DFT results

compound, space group, case, theory, result
Ta₃Ga₂N(310) surface, P4₁32, -, r2SCAN+rVV10, surface energy 2.42 J/m²
Bi₂AsS₂, P-1, -, r2SCAN+D4, bulk modulus K 21 GPa
Lu12Ta3MoO28, P1, -, HSE06 hybrid DFT, calculated band gap Eg 2.25 eV
Gd2HgS4, Fd-3m, -, HSE06 hybrid DFT, calculated band gap Eg 1.17 eV
NaV4O8, I4/m, -, r2SCAN meta-GGA, formation enthalpy -2.57 eV per atom
hP12-WB2, P63/mmc, -, r2SCAN meta-GGA, shear elastic modulus 239 GPa; Young modulus 580 GPa
Ti3Co4Ga, R-3m, -, r2SCAN meta-GGA, maximum local moment m_max 1.29 μB; saturation magnetic polarisation Js 0.34 T; modulus of the electron spin polarization P(EF) 100 %; E(lowest non-FM order) − E(FM) 67 meV per magnetic atom
Li₄Ge₂O₅, Cm, NM calculation, HSE06 hybrid DFT, calculated band gap Eg 4.83 eV